DFT results

Sn2InPd3 (space group Cmcm), (100) surface plane, 12.2 Å film; HISS; work function 4.6 eV